compound	space group	functional	static dielectric constant ε0
CaSb4Te7	P-3m1	r2SCAN and r2SCAN+rVV10	95
CaLaMo2O8	I-4	r2SCAN+U and HSE06	15
W2O3(PO4)2	Pnma	DFT-r2SCAN	12
SrBi6O4(PO4)4	P-1	DFT-r2SCAN	34